Simulation summary

Formula & Case & Method & new Si-Si bond length in the product [Å] & Cl-Si internuclear distance across the new bond in the optimized product structure [Å] \\
\hline
otherwise H-covered Si(001)-2×1 with rebonded SB steps & reaction SiH3Cl(g) → SiH3* + Cl* (dissociative adsorption) at the two atoms of the upper terrace's last dimer (bare Si and bare Si), 4.73 nm² cell & r2SCAN+rVV10 & 2.34 & 2.09 \\